Computed values

Task: estimate the r2SCAN with spin–orbit coupling result for K3NaMo2O8 (C2/c).
Answer: spin splitting of the valence band 0.00 meV, valence-band spin-splitting coefficient α 0.00 eV Å, SOC-induced conduction-band spin splitting 0.00 meV and spin-splitting coefficient α_CB 0.00 eV Å

Q: What does DFT-r2SCAN give for Ca8Mn3N8 (C2/m)?
A: The formation energy is -0.99 eV/atom.